Calculated properties

| Crystal | System | Theory | net magnetic moment of the simulation cell (spin only) [μB] | Largest atomic spin magnetic moment [μB] |
|---|---|---|---|---|
| tetragonal potassium metaniobate | Cr dopant on a Nb site, Cr doping level: 16.7% | r²SCAN | 0.999 | 1.048 |